Computed values

| Crystal | Symmetry | Method | a [Å] | c [Å] | ρ_calc [g/cm³] | Mean nearest-neighbor separation [Å] | avg. distance from P to its 3 NNs [Å] |
|---|---|---|---|---|---|---|---|
| NiPTe | P3m1 | r²SCAN+rVV10 | 3.641 | 4.743 | 6.626 | 2.367 | 2.287 |